Calculated properties

Crystal	Space group	Functional	Result
Cs₂ReCl₄F₂	C2/m	r²SCAN+rVV10	absolute value of the spin moment μS at the Re site (SOC included) 1.34 Bohr magnetons
Al2SbO6	P42/mnm	r2SCAN	absolute value of the spin moment μS at the O site (SOC included) 0.14 Bohr magnetons; net μ_spin (SOC) 0.89 μB per formula unit
CeNi2Sb2	P4/nmm	r2SCAN	absolute value of the spin moment μS at the Ce site (SOC included) 0.98 Bohr magnetons
NiIr2	C2/m	r2SCAN	absolute value of the spin moment μS at the Ni site (SOC included) 0.49 Bohr magnetons
K₄YNp₃S₈	R3̄m	r²SCAN+rVV10	absolute value of the spin moment μS at the Np site (SOC included) 3.51 Bohr magnetons; net μ_spin (SOC) 11.63 μB per formula unit
MnPtSbO₆	C2/c	r²SCAN+U	absolute value of the spin moment μS at the Mn site (SOC included) 3.52 Bohr magnetons; net μ_spin (SOC) 4.01 μB per formula unit
LiLa2US6	P21/c	r2SCAN	absolute value of the spin moment μS at the U site (SOC included) 1.06 Bohr magnetons
Sr₂PaO₄	Pbam	r2SCAN	absolute value of the spin moment μS at the Pa site (SOC included) 0.59 Bohr magnetons